Calculated properties

compound, functional, remark, decadic logarithm of the rate per molecule (s⁻¹) at T = 200 °C with 100 Pa of the co-reactant, decadic logarithm of the rate per molecule (s⁻¹) at T = 300 °C with 100 Pa of the co-reactant, decadic logarithm of the rate per molecule (s⁻¹) at T = 400 °C with 100 Pa of the co-reactant
gas-phase reaction Hf(NEtMe)4 + H2O → Hf(NEtMe)3(OH) + HNEtMe, transition-state theory on ωB97M(2)//PBE0-D3(BJ), not checked against measurements; the reactants first form a complex; the barrier from the reactants' complex may be much higher, 3.6, 3.3, 3.1